compound  space group  system  functional  remark  result
Ta₃Li₂N₅  C2/m  r2SCAN-relaxed structure, b < c < a  LAK + Boltzmann transport with a constant mean free path  the same calculation in r2SCAN missed its lab check; so anisotropic that a polycrystal's value can lie far from the mean  directionally averaged low-field Hall coefficient R0 at T = 295 K -4.91 ×10⁻¹⁰ m³/C
tetragonal rutile SnO₂  -  point defect C_O, lowest-energy configuration for each charge state  HSE06  not checked against measurements  change in defect formation energy at -1.5% volumetric strain under hydrostatic deformation, charge state +2, Fermi level at the VBM 111 meV; change in defect formation energy at +1.5% volumetric strain under hydrostatic deformation, charge state +2, Fermi level at the VBM -124 meV; change in defect formation energy at -2% biaxial strain in the (001) plane for charge state +2, with the Fermi level at the VBM -84 meV; change in defect formation energy at +2% biaxial strain in the (001) plane for charge state +2, with the Fermi level at the VBM -16 meV; ΔE_form (-1% strain, uniaxial stress ∥ [100], q = +2, EF at VBM, most stable orientation) -43 meV; ΔE_form (+1% strain, uniaxial stress ∥ [100], q = +2, EF at VBM, most stable orientation) -36 meV
amorphous SiO2 with 4.1 OH per nm²  -  reaction O-H* + Ru(tmm)(CO)3 → O-Ru(CO)3(tmm·H)* (Ru(tmm)(CO)3 = tricarbonyl(trimethylenemethane)ruthenium) at a full inhibitor layer of butanoic acid (bound by nPrCOOH + OH* → C4H7O2* + H2O; 3.4 per nm²), less one molecule per cell,, 1.45 nm² cell  rev-vdW-DF2//r2SCAN+rVV10  not checked against measurements; one patch of a glass that a learned potential made; the slab has a lower form  reaction energy with the products still adsorbed, referenced to the separated reactants -0.55 eV
corundum-type Ga₂O₃  -  point defect Cᵢ  DD-RSH-CAM  this charge state isn't settled  distance between C and its nearest neighbor O in the +4 charge state 1.28 Å; distance between C and its nearest neighbor O in the +2 charge state 1.42 Å; distance between C and its nearest neighbor O in the -1 charge state 1.32 Å; distance between C and its nearest neighbor O in the -2 charge state 1.41 Å